Calculations on K2CoFeO4 in I-4 with r²SCAN+U yield a largest atomic moment of 3.65 μB, a magnetisation of 0.10 T and a lead of parallel spins over the best other order of -312 meV per magnetic atom.
With r2SCAN, we obtain for WPdP8 in P-31c a density of 5.80 g/cm³, an energy above competing phases of 33 meV/atom, a cohesive energy of 4.18 eV/atom and a states at Fermi level of 0.10 per eV per atom.
With PBE, we obtain for PrCuPtO4 in C2/c (remark: 4f moments left out) a largest atomic moment of 0.25 μB, a magnetisation of 0.05 T, a size of the spin polarisation at Fermi level of 83 % and a lead of parallel spins over the best other order of 1 meV per magnetic atom.
With r²SCAN+rVV10, we obtain for Cu2Mg4TiO8 in I4/mmm a formation energy of -2.44 eV/atom.
Calculations on YAgSn2Se4 in Cmmm with r2SCAN yield a volume of 25.8 Å³/atom.
With r²SCAN+U, we obtain for Mn3TiO6 in R3 a density of 4.84 g/cm³ and an energy above competing phases of 30 meV/atom.
With r2SCAN, we obtain for Zr2PtIn8 in P4/mmm a density of 8.79 g/cm³, an energy above competing phases of 74 meV/atom, a cohesive energy of 3.63 eV/atom and a states at Fermi level of 0.37 per eV per atom.
Calculations on Cd3AsI3 in Pmm2 with a learned potential, at 300 K with vibrations, on a structure that the potential relaxed and DFT didn't yield a volume at 300 K with vibrations by a learned potential of 36.08 Å³ per atom.
Calculations on LiCaCoF6 in P-31c with r2SCAN yield a formation energy of -3.11 eV/atom.
With r2SCAN, we obtain for LiCa4SnGe2 in I4/mcm a net magnetic moment of 0.06 μB/atom.
Calculations on Ti2VSb in Ama2 with r2SCAN yield a largest atomic moment of 1.44 μB, a magnetisation of 0.00 T, a size of the spin polarisation at Fermi level of 0.0 % and a lead of parallel spins over the best other order of -7 meV per magnetic atom.
With r²SCAN+rVV10, we obtain for Au2TlP2 in Cmcm a shear modulus of 29 GPa and a Young's modulus of 78 GPa.
Calculations on YMn2B2 in I4/mmm with PBEsol yield a net magnetic moment of 0.00 μB/atom.
With r²SCAN+rVV10, we obtain for MgV3O6 in R3 a net magnetic moment of 0.50 μB/atom.
With RPBE against the same structure, we obtain for NaAlS2 in R-3m (compare: structure) an energy in RPBE above the lower structure in its try's report of 84 meV per atom.
With rev-vdW-DF2, we obtain for Na2TiS3 in C2/m a formation energy of -1.36 eV/atom.